| Formula | Space group | System | Method | Result |
|---|---|---|---|---|
| orthorhombic tin selenide | Cmcm | - | r2SCAN+rVV10 | layer ionisation energy 5.19 eV; layer electron affinity 3.34 eV; layer thickness between outermost nuclei 2.19 Å; layer spacing in the crystal 5.74 Å; shortest contact between layers 3.84 Å |
| tetragonal Ba8Bi4OF2(101) | I4/mmm | terminated by BaO over Ba and, on the other side, terminated by Ba over Bi, Ba and F | r2SCAN+rVV10 | mean surface energy 0.62 J/m²; mean tensile surface stress averaged over directions 0.3 N/m |
| V3Si0.75Ga0.25 | Pm-3n | random substitutional alloy | r²SCAN | formation energy -0.4 eV per atom |
| tetragonal Ba4Sc3O10(103) | I4/mmm | terminated by O over ScO and O | r²SCAN | work function 5.2 eV |